omega-hafnium | DFT-r2SCAN | ratio of the second-largest to the largest principal plasma energy: 1 | solar absorptance of a flat surface: 43 % | visible light transmittance of a film 200 nm thick: 0.00 % | plasmonic quality factor −ε$_{1}$/ε$_{2}$ at 555 nm: 0.00 | reflectance (555 nm): 53 % | variation of reflectance R with polarisation at 555 nm: 4 points
orthorhombic cesium magnesium sulfide (Cs$_{2}$MgS$_{2}$) [Ibam, no. 72] | derived from first-order quasi-harmonic phonons in HSE06 (with r2SCAN's k-mesh correction) | thermoelastic relaxation strength at 300 K (HSE06): 33.68 parts per thousand
SrLaMnSbO6 [Pc] | DFT-r2SCAN | integrated intensity of the strongest infrared band: 960 km/mol per formula unit | summed intensity of all IR-active modes per unit volume: 57.00 km/mol per Å³ | ratio of strongest-line to total infrared intensity (I$_{max}$/I$_{tot}$): 13 % | ω$_{max}$(Γ) without LO-TO splitting: 637 cm^-1
TbFe₆Ga₆ [Immm, orthorhombic] | r2SCAN+DMFT at 600 K with a fixed double counting | resistivity change with the assumed scattering rate scaled by 0.1: 7 % | paramagnetic PF (DMFT, 600 K): 0.2 μW/(cm K²) | electronic thermal conductivity κ$_{e}$ in the paramagnetic state at 600 K from DMFT: 9.9 W/(m K)